| Formula | Symmetry | Case | Method | Remark | Result |
|---|---|---|---|---|---|
| intermetallic Pt7Sn | No. 225 | Ni-for-Pt substitution (Ni_Pt) (next to 12 Pt), 1 in 28 | r2SCAN | doubtful | total spin magnetic moment of the cell 3.294 μB |
| C4NbSi2Ti | No. 156 | neutral C vacancy (V_C) (next to 1 Si and 3 Ti), 32-atom cell, from the pure elements | HSE06 | doubtful: it includes the strain energy of another functional's geometry | defect formation energy 1.08 eV |
| intermetallic Co2AuSn4 | No. 166 | - | MACE-MPA-0 (machine-learned potential) | - | GH 41.23 GPa; Young's modulus (Voigt–Reuss–Hill average) 108.6 GPa; C11 147.6 GPa; C12 71.08 GPa; C13 68.48 GPa; C33 182.0 GPa |
| magnesium lanthanum aluminum sulfide MgLa3AlS7 | No. 173 | - | r2SCAN | - | a-axis length 10.25 Å; c-axis lattice parameter 6.115 Å |
| intermetallic Ni2AgCuAl6 | No. 156 | neutral Al vacancy (V_Al) (next to 1 Ag, 6 Al and 4 Ni), 40-atom cell | LDA | - | near-Fermi-level density of states (DOS, window half-width ≈ 0.4 eV) 0.226 states/eV per atom |
| intermetallic PtNi5Al6 | No. 123 | - | r2SCAN | - | a-axis length 2.876 Å; c-axis lattice parameter 17.68 Å |
| Sr2SnO4 | Cmce | Ti substituting for Sr, 1 in 8 | SevenNet-l3i5 (machine-learned potential) | - | ΔE_sub 0.69 eV |
| GeSi2Sn2 | No. 12 | As-for-Ge substitution (As_Ge), 1 in 6 | rev-vdW-DF2 | doubtful: it includes the strain energy of another functional's geometry | ΔE_sub 0.31 eV |
| Ba2CuN2 | I4/mmm | (100) surface, 8.0 Å film | TASK | - | near-Fermi-level density of states (DOS, window half-width ≈ 0.2 eV) 0.805 states/eV per atom |
| 211 MAX phase AlCTa2 | - | Ti-for-Ta substitution (Ti_Ta), 1 in 16 | HSE06 | - | near-Fermi-level density of states (DOS, window half-width ≈ 0.4 eV) 0.250 states/eV per atom |
| Ta3TiC2Sn2 | P3m1 | neutral Ta interstitial, 32-atom cell, from the pure elements | PET-OMat-S (machine-learned potential) | - | defect formation energy 6.50 eV |
| PuCl3 | P63/m | (0001) surface, 10.4 Å film | LDA+U+SOC | - | magnetic moment per atom 1.13 μB/atom |
| indium gallium aluminum phosphide In2GaAl3P6 | No. 156 | Hf-for-In substitution (Hf_In) (site 1 of 2), 1 in 6 | r2SCAN | - | ΔE_sub 0.15 eV |
| Au2Cu | I4/mmm | - | HSEsol | - | near-Fermi-level density of states (DOS, window half-width ≈ 0.4 eV) 0.231 states/eV per atom |
| TaWS3Te | P1 | neutral W-on-S antisite (site 5 of 6), 24-atom cell | r²SCAN+rVV10 | - | mean radial displacement of the defect's first coordination shell (positive outward) -0.070 Å; maximum change in position of a host atom 0.257 Å |
| intermetallic NiAl12 | No. 204 | - | rev-vdW-DF2 | - | near-Fermi-level density of states (DOS, window half-width ≈ 0.4 eV) 0.394 states/eV per atom |